| Crystal | Space group | Theory | Result |
|---|---|---|---|
| Nb2CuC | P63/mmc | optB86b-vdW | density of states within about 0.4 eV of the Fermi energy 0.685 states/eV per atom |
| zirconium vanadium molybdenum nitride ZrVMo2N4 | #10 | PET-OMat-S (machine-learned potential) | average volume per atom 10 Å^3/atom |